Computed values

r2SCAN gives MgTiZnGa (space group Pmmm, #47) an average DOS within approximately ±0.2 eV of the Fermi level of 0.430 states/eV per atom and an average Fermi velocity of 4.577 10⁵ m/s.
revPBE0 predicts that ordered AlP₀.₅Sb₀.₅ (space group P3m1, #156) (under uniaxial strain of -3% in the [11-20] direction) has a theoretical minimum vertical band gap of 1.508 eV.
PBEsol predicts that ScAlBi₂O₆ (space group Cm, #8) has a one-third of the trace of the high-frequency dielectric tensor of 5.718 and a long-wavelength refractive index n_∞ averaged over polarisation directions of 2.391.
PBEsol gives WRuCoPd (space group Pmmm, #47) (remark: without LO-TO splitting) a highest Γ-point phonon frequency of 246 1/cm.
rVV10 gives Tl₃TeBr (space group C2/m, #12) a direction-averaged hole mass m_h (harmonic mean) of 0.478 m_0, a modulus of rigidity (Hill average) of 4.51 GPa, a polycrystalline Young's modulus (Hill) of 12.64 GPa, a Poisson's ratio (Voigt–Reuss–Hill average) of 0.403 and an isotropic aggregate V_P of 1.936 km/s.
HSE06 predicts that Ba4ZnIn (space group P4/mmm) (on the lattice of Sr4ZnIn) has a theoretical electronic band gap of 0.0 eV.
PET-OMat-S (machine-learned potential) predicts that GeSi2C3 (space group Cm) (+1% biaxial strain in the (001) plane) has an energy relative to the unstrained structure of 3.112 meV/atom and a mean in-plane normal stress in the tension-positive convention of 4.166 GPa.
HSE06 gives Si₃CGe₂ (space group I-4m2, #119) (under uniaxial strain of -3.6% in the [110] direction) an atomic volume of 17 Å3/atom.
vdW-DF-cx gives Rb₂BiSbO₄ (space group C2, #5) (under uniaxial strain of +1.5% in the [100] direction) (remark: doubtful: it relaxed to a cell whose proportions differ from the given one's by over 8%) an atomic volume of 20 Å3/atom.
PBEsol gives LaGe (lanthanum monogermanide) (space group Pnma, #62) a bulk modulus B of 71 GPa.
HSE06 gives Ta2Zr3VN6 (space group P-6m2) (remark: doubtful: it includes the strain energy of another functional's geometry) an E_form of -1.4 eV atom⁻¹.
HISS predicts that ordered Cd₀.₅Zn₀.₅Te (space group R3m, #160) has an atomic volume of 32 Å3/atom.
PBEsol predicts that ordered PbTe₀.₆S₀.₂Se₀.₂ (space group Cm, #8) has a modulus of rigidity (Hill average) of 27.48 GPa, a polycrystalline Young's modulus (Hill) of 69.17 GPa, a Poisson's ratio (Voigt–Reuss–Hill average) of 0.259, an isotropic aggregate V_P of 3.193 km/s and a transverse wave speed c_T in a polycrystalline solid of 1.822 km/s.
PBEsol gives CaGa₂Se₂Te₂ (space group Cccm, #66) (remark: without LO-TO splitting) a highest Γ-point phonon frequency of 262 1/cm.
PBEsol gives BaCu₄As₂ (space group Cmmm, #65) (under 5 GPa) a theoretical electronic band gap of 0.0 eV.
rev-vdW-DF2 gives LaNiAgGa (space group R3m, #160) (fixed LaNiCuGa cell) an average DOS within approximately ±0.2 eV of the Fermi level of 0.703 states/eV per atom and an average Fermi velocity of 3.806 10⁵ m/s.
PET-OMAD-S+D3(BJ) (machine-learned potential) predicts that In₂Ga₄NP₄As (space group P1, #1) ((100) in-plane biaxial strain of +1%, no out-of-plane cell relaxation) has a lowest optical phonon frequency at Γ (imaginary shown as negative) of 61.55 1/cm.
r2SCAN gives ordered In₀.₂₅Ga₀.₇₅N (space group R3m, #160) a volumetric mass density of 6.368 g cm⁻³, a mean distance to the closest neighbouring atom of 1.960 Å, a unit cell dimension a of 3.263 Å, a cell parameter along the c axis of 32.24 Å and a ⟨d⟩ from the N site to its 4 NNs of 2.006 Å.
PBEsol gives Hf₈Al₃Pb (space group P422, #89) an E_form of -0.2 eV atom⁻¹.
r2SCANh gives ErAlO₃ (erbium aluminate) (space group R-3c, #167) a theoretical electronic band gap of 4.6 eV.
HSE06 predicts that isoferroplatinum (FePt₃) (under uniaxial strain of -1.5% in the [110] direction) (remark: not the ground state) has a lowest optical phonon frequency at Γ (imaginary shown as negative) of 112.5 1/cm.
HSE06 gives Mo2N (space group R-3m) (at 4 GPa) an average DOS within approximately ±0.2 eV of the Fermi level of 0.384 states/eV per atom and an average Fermi velocity of 5.037 10⁵ m/s.
PET-OMAD-S (machine-learned potential) gives NaLi₅ (space group P-62m, #189) a bulk modulus B of 12 GPa.
PET-MAD-S 1.6+D3(BJ) (machine-learned potential) gives AgInCl₄ (space group I-4, #82) (under 1.5 GPa) (remark: without LO-TO splitting) a highest Γ-point phonon frequency of 326 1/cm.